Task: estimate the r²SCAN ΔSCF on r²SCAN+rVV10 geometries result for a surface Ta atom (bonded to 5 N and H, and to C of the adsorbate; 0.6 Å below the adsorbate-free surface's top heavy atom) beside intact adsorbed GaEt3 on structurally distorted (100)-oriented cubic TaN with a bare surface (coverage 0.65 per nm²) (remark: its lab check passed, but had no case like this; the thin slab distorts; the surface is metastable, as it has a lower form; the slab is probably too thin, so it may be 0.4 eV off; its calibration, in a metal, may not carry over).
Answer: binding energy of the Ta 4f7/2 photoemission line (zero at the Fermi level, calibrated using one measured line) 23.97 eV